- bare Si(100), with buckled dimers (p(2×2)), one impact of a neutral 25 eV Xe atom, incident along the normal, on a line that passes 1.79 Å from Si at the top and 0.84 Å from Si 1.4 Å below the top, slab at 0 K, at the moment of the greatest force on the projectile: r²SCAN molecular dynamics (remark: one trajectory, not a mean) F_projectile 10.6 eV/Å, projectile–nearest Si distance 2.25 Å, depth of the impinging particle referenced to the topmost atom of the host (positive downwards) -0.19 Å, kinetic energy carried by the projectile 14.22 eV